Computed values

| crystal | system | functional | remark | C_Q (e²qQ/h) of ⁶⁷Zn [MHz] |
|---|---|---|---|---|
| a-InGaZnO4 (cooling rate 3 K/ps) | Zn atom (bonded to 5 O; 3.29 Å from the defect) at an O vacancy holding one H (charge -1; as H on metal; the missing O was bonded to 2 Ga and 1 Zn; nearest metals Zn at 1.4 Å, Ga at 1.4 Å, Ga at 2.0 Å, Zn at 3.4 Å and Zn at 3.7 Å) | HSE06 on r2SCAN geometries | such values missed their lab check; a learned potential made the glass; it may ionize in a larger cell; metals trap two of the electrons, and in HSE06 such forms are almost never as stable as charge +1 | -34.5 |